First-principles data

Within PBEsol ΔSCF on r2SCAN+rVV10 geometries, a surface O atom (bonded to H and Si, and to Zr of the adsorbate; level with the adsorbate-free surface's top heavy atom) beside the adsorbed product of the step O-ZrCl3* + NH3 → O-ZrCl2(NH2)* + HCl (earlier: ZrCl4 binds at O-H and loses Cl as HCl) on (101)-oriented α-cristobalite SiO2 with a single-silanol surface concentration of 4.9 × 10¹⁴ cm⁻² (coverage 0.61 per nm²) (remark: its lab check passed, but had no case like this; the product may have lower forms) is found to have a core-level O 1s binding energy (from the vacuum level of the adsorbate-free surface, calibrated to one measured line) of 539.38 eV and a core-level O 1s binding-energy shift (relative to the substrate's own line) of 1.44 eV.